| Compound | Symmetry | Case | Functional | Remark | Result |
|---|---|---|---|---|---|
| a-InGaZnO4 cooled at a rate of 270 × 10¹² K/s | - | Zn atom (neighbours O at 1.88, 1.90 and 1.92 Å; nearest metal Ga at 2.80 Å; 2.3 Å from the defect) at an O vacancy (charge +1; the missing O was bonded to 1 In and 3 Zn; nearest metals In at 1.6 Å, Zn at 1.9 Å, Zn at 2.3 Å, Zn at 2.4 Å and Ga at 3.6 Å) | HSE06 on r2SCAN geometries | a learned potential made the glass; this form is never the stable one in HSE06 | s-channel spin population in the atom's projector augmented-wave sphere -0.002 electrons; atomic p spin population (PAW sphere) 0.002 electrons; spin-up minus spin-down d occupation in the atom's PAW sphere 0.007 electrons |
| aqueous conversion of [Zn(C2H7NO)(OH)(H2O)]⁺ (distorted tetrahedral, singlet, ligand bound by 1 alcohol OH and 1 amine N, protonated at coordinated alcohol O) to [Zn(C2H7NO)(OH)(H2O)2]⁺ (tetrahedral, singlet, ligand bound by 1 amine N, protonated at alcohol O) | - | balanced by liquid water; ligand, in any protonation state: ethanolamine | r2SCAN-D4/SMD//B3LYP-D4 with no outer waters | not checked against measurements | ΔG°(25 °C) 6.9 kJ/mol |
| gas-phase dissociation Mo(MeCp)(NO) → Mo(MeCp) + NO | - | - | r2SCAN-D4//ωB97X-D3(BJ) | not checked against measurements; a ground state's spin is unsure | bond dissociation energy (BDE) at 0 K 3.84 eV |
| gas-phase reaction InH → In + H | - | - | ωB97M(2)//PBE0-D3(BJ) | not checked against measurements; spin-orbit coupling is treated only roughly | bond-breaking enthalpy at 298 K 239.4 kJ/mol |
| single Rh atom on freestanding pristine monolayer MoSe2 in the 1H phase | - | - | rev-vdW-DF2 on r2SCAN+rVV10 geometries | not checked against measurements | through-plane migration barrier across the sheet from the landing site 1.91 eV |
| vacant O site in amorphous In–Zn oxide (In:Zn = 2:1) | - | model 4 (168 atoms/cell) | HISS + transition-state theory with r2SCAN prefactors | a learned potential made the glass; not checked against measurements | Arrhenius activation energy of the defect diffusivity (q = +2, 100–400 °C) 1.44 eV; log10 of the diffusion pre-exponential factor D_0 in cm²/s, charge state +2, 100 to 400 °C -0.1 |
| Cl dopant at the O site of amorphous In-Zn-O with cation ratio In:Zn = 1:1 | - | at an O site originally bonded to Zn at 1.96 Å, In at 2.09 Å, In at 2.14 Å, Zn at 2.22 Å, Fermi level at the conduction band minimum, against ½Cl2 and ½O2 | HSE06 (relaxed in HSE06) | a learned potential made the glass; not checked against measurements; one site in one model | defect formation energy, q = +1 0.95 eV |
| Si substituting for Al at the (211) twin boundary in θ-CuAl2 | - | substituting for Al 0.7 Å from the boundary plane, one solute atom per 0.74 nm² | DFT-r2SCAN | not checked against measurements | energy change on moving the solute from a substitutional site in bulk CuAl2 to the segregation site -0.03 eV |
| W | Im-3m | fluorine interstitial at an edge dislocation with Burgers vector b = 1/2⟨111⟩, 1/2⟨111⟩(110) slip system, dislocation line along ⟨112⟩, one defect every 7.7 Å along the dislocation | RPBE on PBEsol geometries | the same calculation in r2SCAN missed its lab check | dislocation binding energy E_b (E_b > 0 means attraction) 3.77 eV |
| monoclinic HfO2 | P21/c | N_i center, charge -1, on the O site with 3 Hf at 2.04 to 2.14 Å, atom: Hf with 1 N at 2.09 Å and 7 O at 2.10 to 2.30 Å, 2.1 Å from the defect | DFT-r2SCAN | - | Hf Bader charge q (ground state) 2.60 e; Δq_Bader(Hf) relative to the pristine bulk -0.05 e |
| amorphous gallium zinc oxide with an atomic Ga:Zn ratio of 2:1 | - | Zn atom (bonded to 4 O; 3.32 Å from the defect) at an O vacancy holding one H (charge -1; as H on metal; the missing O was bonded to 3 Ga; nearest metals Ga at 1.8 Å, Ga at 2.4 Å, Ga at 2.5 Å, Ga at 2.6 Å and Zn at 3.0 Å) | DFT-r2SCAN | not checked against measurements; a learned potential made the glass; metals trap two of the electrons, and in HSE06 such forms are almost never as stable as charge +1; without the cell's charged background, about 0.2 eV higher per unit of positive charge; with the core hole its sign may differ | initial-state Zn 1s core-level binding energy shift relative to the Zn average in the defect-free film 0.28 eV; initial-state Zn 1s core-level binding energy shift relative to the same atom in the defect-free structure -0.18 eV |
| clean C54-TiSi2(001) surface | - | tricarbonyl(trimethylenemethane)ruthenium adsorbed on a full inhibitor layer of butylphosphonic acid (bound by BuPO3H2 → PC4H10O3* + H*; 3.8 per nm²), less one molecule per cell,, supercell area of 1.57 nm² | optB88-vdW//r2SCAN+rVV10 | not checked against measurements; the slab has a lower form | molecular ΔE_ads (negative for binding) -1.01 eV |